HSE06+D3 gives C₂H₆N₁₀O₂ (P-1) a calculated energy gap of 4.70 eV.
PBEsol+DMFT predicts that MnAu4Mg3 (I4/mmm) (+2.25% biaxial strain in the (001) plane) has a calculated energy gap of 0.00 eV.